{"compound": "FePdNi", "space_group": "I4mm", "system": "(100) surface, 5.2 Å film", "method": "r2SCAN meta-GGA", "magnetization M [μ_B/atom]": 1.4}